{"formula": "Li2CeP2", "sg": "P-3m1", "xc": "HSE06 + SOC", "remark": "The electrons are so heavy that they may hop rather than move in bands, which the calculation assumes", "intrinsic Seebeck coefficient at 900 K [uV/K]": 756}
{"formula": "triclinic Mo5Cu4O17", "sg": "P-1, no. 2", "xc": "HSE06 + SOC", "remark": "The electrons are so heavy that they may hop rather than move in bands, which the calculation assumes", "intrinsic Seebeck coefficient along the least conductive principal axis at 900 K [uV/K]": 286}
{"formula": "YInSe2", "sg": "R-3m", "xc": "HSE06 + SOC", "thermopower S (undoped, a direction, 600 K) [uV/K]": 167, "thermopower S (undoped, a direction, 900 K) [uV/K]": 70, "Seebeck coefficient S_c of the undoped material at 600 K [uV/K]": 809, "Seebeck coefficient S_c of the undoped material at 900 K [uV/K]": 544}
{"formula": "orthorhombic AgAsS", "sg": "Pnma, no. 62", "xc": "HSE06 + SOC", "S_b (undoped, 300 K) [uV/K]": -130}